Formula & Space group & System & Theory & MBD-corrected HSE06 exfoliation energy E$_{exf}$ [meV/Å^2] \\
\hline
rhombohedral As$_2$Te$_2$S & #166 & scheme: MBD, parts: layers & HSE06+MBD (on r2SCAN+D4's structures) & 14.0 \\
β-As$_2$Te$_3$ & #166 & scheme: MBD, parts: layers & HSE06+MBD & 14.2 \\